Simulation summary

When a C atom (in C6H18N3Ti; bonded to 3 H and N; C-N 1.46 Å; one of 5 alike) of the adsorbed product of the step Ti(NMe2)4 → Ti(NMe2)3* + NMe2* on Mo(110) (clean surface) (0.89 nm⁻² coverage) is calculated with r2SCAN+rVV10 (remark: the product may have lower forms), the d_min(C–H) is 1.09 Å, the maximum C–H bond length is 1.10 Å and the vertical distance above the highest heavy atom of the adsorbate-free surface is 3.1 Å.
When a C atom (in C3H7Cl2Si; bonded to 2 H, C and Si) of the adsorbed product of the step O-H* + Si(nPr)Cl3 → O-Si(nPr)Cl2* + HCl on hydroxylated α-Al2O3(0001) surface with 15.3 bridging OH groups per nm² (0.73 nm⁻² coverage) is calculated with r2SCAN+rVV10 (remark: the product may have lower forms), the d_min(C–H) is 1.09 Å, the maximum C–H bond length is 1.10 Å, the length of the C–C bond is 1.53 Å, the internuclear distance of the carbon-silicon bond is 1.86 Å and the vertical distance above the highest heavy atom of the adsorbate-free surface is 2.7 Å.
We ran r2SCAN+rVV10 on a C atom (bonded to 3 H and N; one of 8 alike) of intact adsorbed Hf(NMe2)4 on bare Ru(0001) (coverage 0.99 per nm²) and found that its d_min(C–H) is 1.09 Å, its maximum C–H bond length is 1.11 Å, its internuclear distance of the carbon-nitrogen bond is 1.47 Å and its vertical distance above the highest heavy atom of the adsorbate-free surface is 2.8 Å.
We ran r2SCAN+rVV10 on a C atom (bonded to 3 H and Hf) of intact adsorbed Hf(MeCp)2Me(OMe) on dried non-crystalline SiO2 with strained, surface-exposed Si and free OH at an areal density of 1.4 nm⁻² (0.69 nm⁻² coverage) (remark: one small patch, and a learned potential made the glass; the surface is metastable, as it has a lower form) and found that its d_min(C–H) is 1.09 Å, its maximum C–H bond length is 1.10 Å, its internuclear distance of the carbon-hafnium bond is 2.30 Å and its vertical distance above the highest heavy atom of the adsorbate-free surface is 2.1 Å.
When a C atom (bonded to 2 H, N and C) of gaseous (ethyldimethylamine)trihydridoaluminium (AlH3(NEtMe2)) (gas phase, single molecule) is calculated with r2SCAN+rVV10, the d_min(C–H) is 1.09 Å, the maximum C–H bond length is 1.10 Å, the internuclear distance of the carbon-nitrogen bond is 1.49 Å and the length of the C–C bond is 1.51 Å.
When a C atom (bonded to 3 H and N; one of 4 alike) of intact adsorbed SiMe2(NMe2)2 on clean monoclinic HfO2(-111) slab (0.76 nm⁻² coverage) is calculated with r2SCAN+rVV10 (remark: at best metastable, as a reacted form is lower), the d_min(C–H) is 1.09 Å, the maximum C–H bond length is 1.10 Å, the internuclear distance of the carbon-nitrogen bond is 1.48 Å and the vertical distance above the highest heavy atom of the adsorbate-free surface is 2.4 Å.
We ran r2SCAN+rVV10 on a C atom (in C6H15O3Si; bonded to 2 H, O and C; one of 3 alike) of the adsorbed product of the step Si-H* + Si(OEt)4 → Si-Si(OEt)3* + EtOH on Si(100)-(2×1), with one H on each dimer atom (coverage 0.85 per nm²) (remark: the product may have lower forms) and found that its d_min(C–H) is 1.09 Å, its maximum C–H bond length is 1.10 Å, its internuclear distance of the carbon-oxygen bond is 1.44 Å, its length of the C–C bond is 1.51 Å and its vertical distance above the highest heavy atom of the adsorbate-free surface is 3.0 Å.
When a C atom (bonded to 3 H and Al) of intact adsorbed AlMe2Cl on bare RuAl(110) (coverage 1.00 per nm²) is calculated with r2SCAN+rVV10 (remark: at best metastable, as a reacted form is lower), the d_min(C–H) is 1.09 Å, the maximum C–H bond length is 1.10 Å, the internuclear distance of the carbon-aluminum bond is 1.96 Å and the vertical distance above the highest heavy atom of the adsorbate-free surface is 3.4 Å.
When a C atom (in C6H16HfN2; bonded to 2 H, N and C; one of 2 alike) of the adsorbed product of the step O-H* + O-Hf(NEtMe)3* → (O)2Hf(NEtMe)2* + HNEtMe (earlier: Hf(NEtMe)4 binds at O-H and loses NEtMe as HNEtMe) on hydroxylated hexagonal La2O3(0001), with 10.0 OH per nm² (coverage 0.83 per nm²) is calculated with r2SCAN+rVV10 (remark: one of several forms of this termination; the surface is metastable, as it has a lower form; the product may have lower forms), the d_min(C–H) is 1.10 Å, the maximum C–H bond length is 1.11 Å, the internuclear distance of the carbon-nitrogen bond is 1.46 Å, the length of the C–C bond is 1.53 Å and the vertical distance above the highest heavy atom of the adsorbate-free surface is 2.6 Å.
We ran r2SCAN+rVV10 on a C atom (in C6H18HfN3; bonded to 3 H and N; C-N 1.46 Å) of the adsorbed product of the step Hf(NMe2)4 → Hf(NMe2)3* + NMe2* on bare AlN(10-10) (coverage 1.08 per nm²) (remark: the product may have lower forms) and found that its d_min(C–H) is 1.08 Å, its maximum C–H bond length is 1.10 Å and its vertical distance above the highest heavy atom of the adsorbate-free surface is 2.7 Å.
We ran r2SCAN+rVV10 on a C atom (in C2H6N; bonded to 3 H and N; one of 2 alike) of the adsorbed product of the step SiMe3(NMe2) → SiMe3* + NMe2* on bare anatase TiO2(101) (coverage 0.86 per nm²) (remark: the product may have lower forms) and found that its d_min(C–H) is 1.09 Å, its maximum C–H bond length is 1.10 Å, its internuclear distance of the carbon-nitrogen bond is 1.45 Å and its vertical distance above the highest heavy atom of the adsorbate-free surface is 2.0 Å.
We ran r2SCAN+rVV10 on a C atom (bonded to 3 H and C) of intact adsorbed EtCOOH on W(110) (clean surface) (0.88 nm⁻² coverage) and found that its d_min(C–H) is 1.09 Å, its maximum C–H bond length is 1.10 Å, its length of the C–C bond is 1.52 Å and its vertical distance above the highest heavy atom of the adsorbate-free surface is 3.5 Å.
When a C atom (in C9H17N2Zr; bonded to 3 H and N; one of 4 alike) of reacted ZrCp(NMe2)3 (split into C9H17N2Zr (on Ir) and C2H6N (on Ir)) on Ir(111) (clean surface) (0.98 nm⁻² coverage) is calculated with r2SCAN+rVV10 (remark: other products may be lower), the d_min(C–H) is 1.09 Å, the maximum C–H bond length is 1.11 Å, the internuclear distance of the carbon-nitrogen bond is 1.47 Å and the vertical distance above the highest heavy atom of the adsorbate-free surface is 2.8 Å.
When a C atom (bonded to 3 H and N; C-N 1.48 Å; one of 5 alike) of intact adsorbed Al(NMe2)3 on clean NiAl(110) surface (1.08 nm⁻² coverage) is calculated with r2SCAN+rVV10, the d_min(C–H) is 1.09 Å, the maximum C–H bond length is 1.10 Å and the vertical distance above the highest heavy atom of the adsorbate-free surface is 3.0 Å.
We ran r2SCAN+rVV10 on a C atom (in C3H9Si; bonded to 3 H and Si; one of 3 alike) of reacted SiMe3F (split into C3H9Si (on Si) and F (on Si)) on bare, unpassivated NiSi(010) (space group No. 62, Pnma setting, b shortest) (0.89 nm⁻² coverage) (remark: the thin slab distorts; the surface is metastable, as it has a lower form; other products may be lower) and found that its d_min(C–H) is 1.09 Å, its maximum C–H bond length is 1.10 Å, its internuclear distance of the carbon-silicon bond is 1.87 Å and its vertical distance above the highest heavy atom of the adsorbate-free surface is 3.0 Å.
When a C atom (bonded to 3 H and C, and to Ti of the surface) of intact adsorbed C2H6 on clean C54-TiSi2(001) slab (0.64 nm⁻² coverage) is calculated with r2SCAN+rVV10 (remark: the thin slab distorts; the surface is metastable, as it has a lower form), the d_min(C–H) is 1.09 Å, the maximum C–H bond length is 1.10 Å, the length of the C–C bond is 1.52 Å, the C–Ti bond length to the surface is 2.74 Å and the vertical distance above the highest heavy atom of the adsorbate-free surface is 2.7 Å.
When a C atom (in C8H10O2Ru; bonded to 2 H, C and Ru; one of 2 alike) of the adsorbed product of the step Ru(dmbd)(CO)3 → Ru(dmbd)(CO)2* + CO* (dmbd = 2,3-dimethylbutadiene) on Al(111) (clean surface) (0.91 nm⁻² coverage) is calculated with r2SCAN+rVV10 (remark: the product may have lower forms), the d_min(C–H) is 1.08 Å, the maximum C–H bond length is 1.09 Å, the length of the C–C bond is 1.43 Å, the internuclear distance of the carbon-ruthenium bond is 2.28 Å and the vertical distance above the highest heavy atom of the adsorbate-free surface is 3.2 Å.
When a C atom (bonded to 3 H and N) of gaseous methylamine (MeNH2) (gas phase, single molecule) is calculated with r2SCAN+rVV10, the d_min(C–H) is 1.09 Å, the maximum C–H bond length is 1.10 Å and the internuclear distance of the carbon-nitrogen bond is 1.46 Å.
When a C atom (bonded to 2 H, C and Al; one of 2 alike) of intact adsorbed AlEt3 on clean TiN(100) surface (0.86 nm⁻² coverage) is calculated with r2SCAN+rVV10, the d_min(C–H) is 1.10 Å, the maximum C–H bond length is 1.11 Å, the length of the C–C bond is 1.54 Å, the internuclear distance of the carbon-aluminum bond is 2.00 Å and the vertical distance above the highest heavy atom of the adsorbate-free surface is 2.8 Å.
We ran r2SCAN+rVV10 on a C atom (bonded to 3 H and N; one of 8 alike) of gaseous tetrakis(dimethylamido)hafnium (Hf(NMe2)4) (gas phase, single molecule) and found that its d_min(C–H) is 1.09 Å, its maximum C–H bond length is 1.10 Å and its internuclear distance of the carbon-nitrogen bond is 1.44 Å.
When a C atom (bonded to 2 H, N and C; one of 4 alike) of gaseous tetrakis(ethylmethylamido)tin (Sn(NEtMe)4) (gas phase, single molecule) is calculated with r2SCAN+rVV10, the d_min(C–H) is 1.09 Å, the maximum C–H bond length is 1.10 Å, the internuclear distance of the carbon-nitrogen bond is 1.45 Å and the length of the C–C bond is 1.52 Å.
We ran r2SCAN+rVV10 on a C atom (bonded to 3 H and C; the lower in binding energy of 2 such; one of 2 alike) of gaseous 2,4-dimethyl-1,3-pentadiene (Hdmpd) (gas phase, single molecule) and found that its d_min(C–H) is 1.09 Å, its maximum C–H bond length is 1.10 Å and its length of the C–C bond is 1.50 Å.
When a C atom (in C2H6N; bonded to 3 H and N; one of 2 alike) of the adsorbed product of the step SiMe3(NMe2) → SiMe3* + NMe2* on pristine (010) facet of β-phase Ga2O3 (0.73 nm⁻² coverage) is calculated with r2SCAN+rVV10 (remark: the surface is metastable, as it has a lower form; the product may have lower forms), the d_min(C–H) is 1.09 Å, the maximum C–H bond length is 1.10 Å, the internuclear distance of the carbon-nitrogen bond is 1.49 Å and the vertical distance above the highest heavy atom of the adsorbate-free surface is 2.1 Å.
When a C atom (bonded to 3 H and Al; one of 2 alike) of intact adsorbed AlMe2Cl on clean MgO(100) surface (0.71 nm⁻² coverage) is calculated with r2SCAN+rVV10, the d_min(C–H) is 1.09 Å, the maximum C–H bond length is 1.10 Å, the internuclear distance of the carbon-aluminum bond is 1.97 Å and the vertical distance above the highest heavy atom of the adsorbate-free surface is 2.9 Å.
When a C atom (in C3H9Si; bonded to 3 H and Si, and to Si of the surface) of the adsorbed product of the step SiMe3(NMe2) → SiMe3* + NMe2* on pristine (0001) facet of β-phase Si3N4 (0.67 nm⁻² coverage) is calculated with r2SCAN+rVV10 (remark: the surface is metastable, as it has a lower form; the product may have lower forms), the d_min(C–H) is 1.09 Å, the maximum C–H bond length is 1.13 Å, the internuclear distance of the carbon-silicon bond is 1.92 Å, the C–Si bond length to the surface is 2.18 Å and the vertical distance above the highest heavy atom of the adsorbate-free surface is 1.4 Å.